PET-OMAD-S (machine-learned potential) run on TaNi₃ [Fmmm, #69] finished: single-crystal elastic constant C44 = 131.6 GPa, Poisson's ratio (Hill) = 0.294, polycrystalline P-wave velocity = 5.428 km/s, polycrystalline transverse sound velocity = 2.929 km/s, θD^el = 426.4 K
PET-OMat-S (machine-learned potential) run on TiHfCAs [P6̄m2, #187] finished: single-crystal elastic constant C44 = 143.4 GPa, Poisson's ratio (Hill) = 0.241, polycrystalline P-wave velocity = 5.865 km/s, polycrystalline transverse sound velocity = 3.425 km/s, θD^el = 462.0 K
DFT (r2SCAN) run on Gd₃ScC [Pm3̄m, #221] finished: single-crystal elastic constant C44 = 28.51 GPa, maximum spin magnetic moment on a single atom = 7.189 Bohr magnetons, Poisson's ratio (Hill) = 0.283, polycrystalline P-wave velocity = 3.966 km/s, polycrystalline transverse sound velocity = 2.180 km/s, θD^el = 244.1 K
PET-MAD-S 1.6 (machine-learned potential) run on Na₄BaP₂ [R3̄m, #166] finished: single-crystal elastic constant C44 = 17.34 GPa, Poisson's ratio (Hill) = 0.226, polycrystalline P-wave velocity = 4.638 km/s, polycrystalline transverse sound velocity = 2.760 km/s, θD^el = 310.1 K